First-principles data

* KLiTe2 (P63/mmc): r2SCAN meta-GGA computed min. direct gap 0.331 eV
* Si5GeN8 (Pm), uniaxial strain ∥ [010]: -1.2%: HSE06@PBE computed min. direct gap 5.850 eV